{"compound": "U2ScRh5B2 (uranium scandium rhodium boride)", "space_group": "P4/mbm, #127", "method": "DFT (r2SCAN)", "formation energy from the elements [eV per atom]": -0.66}
{"compound": "LiAlVF6", "space_group": "P312", "method": "r2SCAN+U", "formation energy from the elements [eV per atom]": -3.42}
{"compound": "MgRuInSn", "space_group": "P42nm", "system": "no spin", "method": "DFT (r2SCAN)", "calculated density [g/cc]": 6.92, "energy of cohesion [eV per atom]": 3.66, "Fermi-level density of states [per eV per atom]": 0.284}
{"compound": "Cs2NaVO4 (cesium sodium vanadium oxide)", "space_group": "P2_1/m, #11", "method": "DFT (r2SCAN)", "formation energy from the elements [eV per atom]": -2.38}
{"compound": "KPt2P", "space_group": "P4/nmm", "method": "DFT (r2SCAN)", "formation energy from the elements [eV per atom]": -0.53}
{"compound": "Ti3NbSb2 (titanium niobium antimonide)", "space_group": "Immm, #71", "method": "DFT (PBE)", "shear modulus μ [GPa]": 39, "modulus of elasticity in tension [GPa]": 106}
{"compound": "Mn2GeIrO6", "space_group": "R3, #146", "method": "r2SCAN+U", "net spin moment [μ_B/atom]": 0.90}
{"compound": "MnSbS", "space_group": "P2_1/c, #14", "system": "no spin", "method": "DFT (PBE)", "mean atomic volume [Å^3/atom]": 17.2}
{"compound": "CrTiN2 (chromium titanium nitride)", "space_group": "Imm2, #44", "method": "DFT (PBE)", "mean atomic volume [Å^3/atom]": 8.8}
{"compound": "TlOBr", "space_group": "P4/nmm", "method": "r2SCAN+rVV10", "formation energy from the elements [eV per atom]": -0.56}
{"compound": "AgGeIO6", "space_group": "P312, #149", "method": "DFT (r2SCAN)", "mean atomic volume [Å^3/atom]": 12.9}
{"compound": "LiNi2Ga", "space_group": "Fm-3m", "method": "DFT (PBE)", "net spin moment [μ_B/atom]": 0.00}